Simulation summary

| Formula | Space group | Method | Remark | Result |
|---|---|---|---|---|
| CuHf$_{3}$N$_{4}$ | Pm$\bar{3}$m | PET-OMAD-S (machine-learned potential) | - | B$_{0}$ 230 GPa |
| AsB$_{2}$In$_{2}$Sb$_{3}$ | P$\bar{4}$m2 | r2SCAN | - | near-Fermi-level density of states (DOS, window half-width ≈ 0.2 eV) 0.055 states/eV per atom |
| HfMnRuRh | F-43m | r2SCAN | - | near-Fermi-level density of states (DOS, window half-width ≈ 0.2 eV) 0.621 states/eV per atom; mean Fermi velocity ⟨v$_{F}$⟩ 2.918 10⁵ m/s; spin polarization near the Fermi level 67.72 %; highest spin magnetic moment among all atomic sites 3.965 Bohr magnetons |
| La$_{2}$NiSi | R3m | PBEsol+DMFT | - | maximum PM-phase persistent d-shell moment 0.052 Bohr magnetons; maximum equal-time d-shell moment 1.032 Bohr magnetons; quasiparticle mass renormalisation 1.085 |
| Br$_{2}$Li$_{5}$N | Immm | r2SCAN | - | E$_{form}$ -1.20 eV per atom |
| MgNiP | I4/mmm | HSE06 | - | computed energy gap 0.00 eV |
| AlGa3GeAs2Se | Cm | r2SCAN | - | directionally averaged hole effective mass (harmonic mean) 0.202 m₀; largest normal-mode wavenumber at the simulation cell's Brillouin-zone center 374.2 cm^-1; mixing energy relative to Ga$_{4}$GeAs$_{2}$Se and Al$_{4}$GeAs$_{2}$Se in the I$\bar{4}$2m structure 0.502 meV atom⁻¹ |
| B$_{4}$NiW$_{3}$ | Cm | MACE-MPA-0 (machine-learned potential) | without LO-TO splitting | highest Γ-point phonon frequency 569 cm^-1 |